Computed values

[HSE06] tetragonal GaZnNb(100) surface in P4/nmm, film 9.2 angstroms in thickness: density of states within about 0.2 eV of the Fermi level = 0.446 states/eV per atom
[PBEsol] tetragonal Al5CuIr4(110) surface in P4/mmm, film 8.4 angstroms in thickness: density of states within about 0.2 eV of the Fermi level = 0.400 states/eV per atom